DFT results

crystal	symmetry	theory	formation energy [eV atom⁻¹]
Cu$_{3}$ZnTi$_{24}$Se$_{48}$I	Pm	r2SCAN+rVV10	-1.20
lanthanum tritelluride	P2$_{1}$/m	vdW-DF-cx	-0.89
Nb$_{20}$Co$_{3}$Pt$_{6}$Al	Pm	DFT (r2SCAN)	-0.41
Cu8HfTa7O24	P2	DFT (r2SCAN)	-2.30
HfZr$_{2}$O$_{6}$	P4$_{2}$/mnm	hybrid DFT (HSE06)	-3.57
Pb$_{31}$PtSe$_{32}$	P4/mmm	HSEsol	-0.56
trirutile Ta$_{2}$VO$_{6}$	-	hybrid DFT (HSE06)	-2.90
LaGa26As27	F-43m	r2SCANh	-0.48
P2Se3	P21/c	HSE06+D3	-0.06
Zn$_{12}$ScZrTi$_{4}$O$_{7}$N$_{11}$	Pm	hybrid DFT (HSE06)	-1.25
Rb$_{2}$TeBrClF$_{4}$	P$\bar{1}$	DFT (r2SCAN)	-2.22
Cs$_{3}$Bi$_{7}$O$_{9}$Te$_{3}$	P6$_{3}$	DFT (r2SCAN)	-1.17
TlSi$_{18}$As$_{6}$	P$\bar{3}$1m	DFT (r2SCAN)	-0.02
ScMo$_{3}$N$_{6}$	P6$_{3}$22	DFT (r2SCAN)	-0.62
copper metavanadate	C2/c	hybrid DFT (HSE06)	-2.02
Ca$_{2}$Cd$_{2}$As$_{2}$S	R$\bar{3}$m	r2SCAN+rVV10	-1.21